Computed values

[DD-PBE0 on HSE06 geometries] 4H-SiC (space group P63mc), Ti on Si's site next to interstitial N, 4H polytype, charge 0, spin 1/2, on the quasi-cubic site of Si, about Cs symmetry: net unpaired spin on all carbon atoms combined = 0.36 electrons, net unpaired spin on all nitrogen atoms combined = 0.47 electrons, net unpaired spin on all silicon atoms combined = 0.18 electrons, net unpaired spin on all titanium atoms combined = -0.01 electrons